[r2SCAN+U] VOF2 in P2: net magnetization = 0.0 μB/atom
[r2SCAN] Sc20Si12C in P2/m, #10: net magnetization = 0.0 μB/atom
[r2SCAN+U] cubic Sr2CrSbO6: net magnetization = 0.0 μB/atom
[r2SCAN] Cs4(O2)3 in P1, #1: net magnetization = 0.1 μB/atom
[r2SCAN] PdAm(IO3)4 in P1, #1: net magnetization = 0.4 μB/atom
[r2SCAN+U] LaCeF6 in Amm2, #38: net magnetization = 0.1 μB/atom
[r2SCAN] Ce3In in Pm-3m, #221: net magnetization = 1.2 μB/atom
[r2SCAN] Ba4ZnO in Cmcm, #63: net magnetization = 0.0 μB/atom
[r2SCAN] Fr3Ag2F6 in I4/mmm, #139: net magnetization = 0.0 μB/atom
[r2SCAN] MnSi2 in P4/mmm: net magnetization = 0.0 μB/atom
[r2SCAN] Cu3Mg3(AsO4)4 in P21/c, #14: net magnetization = 0.0 μB/atom
[r2SCAN+U] Pu2(SO4)3 in C2/c, #15: net magnetization = 0.6 μB/atom
[r2SCAN] Fe2Ni2Ir in C2/m: net magnetization = 1.6 μB/atom
[r2SCAN+rVV10] Cs3La2CeTe6 in C2/m, #12: net magnetization = 0.1 μB/atom
[r2SCAN+U] TlUO3 in Pm-3m, #221: net magnetization = 0.0 μB/atom
[r2SCAN] VCr2Co5 in I4/mmm, #139: net magnetization = 0.0 μB/atom
[r2SCAN] Ca3NpPu2N6 in C2/m: net magnetization = 0.9 μB/atom
[r2SCAN] Ba4EuPd3O12 in C2/m, #12: net magnetization = 0.2 μB/atom
[r2SCAN] RhPd4Cu5 in P4/mmm, #123: net magnetization = 0.1 μB/atom
[r2SCAN] CoMn2S4 in Fd-3m, #227: net magnetization = 0.7 μB/atom
[r2SCAN+rVV10] CeTeI in Pmmn, #59: net magnetization = 0.0 μB/atom
[r2SCAN+U] ZnFeP2O7 in P-1, #2: net magnetization = 0.0 μB/atom
[r2SCAN] WFe2Ni9 in P4/mmm, #123: net magnetization = 0.0 μB/atom
[r2SCAN] Ag2IrO5 in C2/c: net magnetization = 0.0 μB/atom
[r2SCAN] Hf3VRu2 in P4/mmm, #123: net magnetization = 0.0 μB/atom
[r2SCAN] Y5Co4 in C2/m, #12: net magnetization = 0.0 μB/atom
[r2SCAN] CaMnZr2N4 in Cmcm, #63: net magnetization = 0.0 μB/atom
[r2SCAN] ZrFePt6 in P4/mmm: net magnetization = 0.0 μB/atom
[r2SCAN] La2Y3Ga4 in P21/c, #14: net magnetization = 0.0 μB/atom
[r2SCAN] Y2Co3Si5 in C2/c, #15: net magnetization = 0.0 μB/atom
[r2SCAN] PuPoO4 in I41/amd: net magnetization = 0.0 μB/atom
[r2SCAN] face-centered cubic Co: net magnetization = 1.8 μB/atom [experimental value: saturation moment per atom = 1.7 μB (fcc, approximate value)]